First-principles data

crystal & space group & theory & result \\
\hline
AgMgIrF6 & P-31c & r2SCAN & mean Ag Bader volume 20.4 Å^3; mean Mg Bader volume 4.5 Å^3; mean Ir Bader volume 14.5 Å^3; mean F Bader volume 14.4 Å^3 \\
Sr3Ga2N4 & C2/c & r2SCAN & mean Sr Bader volume 17.1 Å^3; mean Ga Bader volume 10.2 Å^3; mean N Bader volume 17.3 Å^3 \\
Zr3Zn3Ga & Imm2 & r2SCAN & mean Zr Bader volume 17.1 Å^3; mean Zn Bader volume 18.7 Å^3; mean Ga Bader volume 19.5 Å^3 \\
MgRhAuZn & F-43m & r2SCAN & mean Mg Bader volume 5.1 Å^3; mean Rh Bader volume 20.2 Å^3; mean Au Bader volume 22.7 Å^3; mean Zn Bader volume 11.7 Å^3 \\
Cs3(B12H12)I & R-3m & r2SCAN & mean Cs Bader volume 39.0 Å^3; mean B Bader volume 6.8 Å^3; mean H Bader volume 11.9 Å^3; mean I Bader volume 53.3 Å^3 \\
BaPtGe2 & Cmcm & r2SCAN & mean Ba Bader volume 26.9 Å^3; mean Pt Bader volume 23.9 Å^3; mean Ge Bader volume 21.5 Å^3 \\
BaSrCl2F2 & P4mm & r2SCAN & mean Ba Bader volume 23.4 Å^3; mean Sr Bader volume 17.6 Å^3; mean Cl Bader volume 30.3 Å^3; mean F Bader volume 14.0 Å^3 \\
MoPd4Pt5 & P4/mmm & r2SCAN & mean Mo Bader volume 12.4 Å^3; mean Pd Bader volume 14.1 Å^3; mean Pt Bader volume 16.4 Å^3 \\
NiV2O6·4H2O & C2/c & r2SCAN+U & mean Ni Bader volume 8.9 Å^3; mean V Bader volume 7.2 Å^3; mean O Bader volume 16.2 Å^3; mean H Bader volume 1.9 Å^3 \\
Ba3Zn2In2 & C2/m & r2SCAN & mean Ba Bader volume 32.9 Å^3; mean Zn Bader volume 28.6 Å^3; mean In Bader volume 45.5 Å^3 \\
FeCo3 & P4/nmm & r2SCAN & mean Fe Bader volume 10.7 Å^3; mean Co Bader volume 11.3 Å^3 \\
Na2CaNpF8 & I-4m2 & r2SCAN+U & mean Na Bader volume 8.1 Å^3; mean Ca Bader volume 11.4 Å^3; mean Np Bader volume 15.5 Å^3; mean F Bader volume 14.7 Å^3 \\
TaFeP & Pnma & r2SCAN & mean Ta Bader volume 12.6 Å^3; mean Fe Bader volume 10.3 Å^3; mean P Bader volume 14.4 Å^3 \\
Y8NiSe4S3 & R-3m & r2SCAN & mean Y Bader volume 15.9 Å^3; mean Ni Bader volume 29.4 Å^3; mean Se Bader volume 31.7 Å^3; mean S Bader volume 27.7 Å^3 \\
C19H17Cl2PPd & P-1 & r2SCAN+rVV10 & mean Pd Bader volume 21.7 Å^3; mean C Bader volume 11.7 Å^3; mean P Bader volume 9.1 Å^3; mean H Bader volume 6.8 Å^3; mean Cl Bader volume 29.2 Å^3 \\
Y8GeAs4S3 & R-3m & r2SCAN & mean Y Bader volume 15.6 Å^3; mean Ge Bader volume 33.6 Å^3; mean As Bader volume 32.8 Å^3; mean S Bader volume 29.1 Å^3 \\
BaAlSi4O3N5 & Cmc21 & r2SCAN & mean Ba Bader volume 26.3 Å^3; mean Al Bader volume 3.6 Å^3; mean Si Bader volume 3.1 Å^3; mean O Bader volume 16.2 Å^3; mean N Bader volume 17.6 Å^3 \\
Ba2As2Se5 & P21 & r2SCAN+rVV10 & mean Ba Bader volume 27.2 Å^3; mean As Bader volume 20.0 Å^3; mean Se Bader volume 33.6 Å^3 \\
AgMgGe2O6 & C2/c & r2SCAN & mean Ag Bader volume 14.6 Å^3; mean Mg Bader volume 4.9 Å^3; mean Ge Bader volume 8.0 Å^3; mean O Bader volume 14.2 Å^3 \\
Ba2Cu4Zn5 & C2/m & r2SCAN & mean Ba Bader volume 27.3 Å^3; mean Cu Bader volume 17.5 Å^3; mean Zn Bader volume 19.7 Å^3 \\
MgSc2NbN4 & P2/m & r2SCAN & mean Mg Bader volume 4.6 Å^3; mean Sc Bader volume 8.5 Å^3; mean Nb Bader volume 10.4 Å^3; mean N Bader volume 13.6 Å^3 \\
Cs2Li2GeO4 & P-1 & r2SCAN & mean Cs Bader volume 32.8 Å^3; mean Li Bader volume 3.0 Å^3; mean Ge Bader volume 8.2 Å^3; mean O Bader volume 17.7 Å^3 \\
ScNiGa2 & Cmcm & r2SCAN & mean Sc Bader volume 11.2 Å^3; mean Ni Bader volume 15.8 Å^3; mean Ga Bader volume 17.1 Å^3 \\
LaYFe2Si2 & P4mm & r2SCAN & mean La Bader volume 24.5 Å^3; mean Y Bader volume 18.0 Å^3; mean Fe Bader volume 13.7 Å^3; mean Si Bader volume 23.7 Å^3 \\